polar orthorhombic (Pca21) HfO2 with Ca on 3.12% of the cation sites and W on 3.12% of the cation sites, fully relaxed, one Hf30CaWO64 special quasirandom structure (SQS), single-domain, x_1 along the long axis and x_3 along P, with P referenced to fluorite | hybrid DFT (HSE06) (remark: not checked against measurements) | C44 94 GPa | C55 83 GPa | C66 127 GPa